First-principles data

At the rev-vdW-DF2 level, a 2D sheet of NbTe2 (#194) (1L nanosheet) (remark: doubtful: it includes the strain energy of another functional's geometry) shows an E_form of -0.3 eV/atom.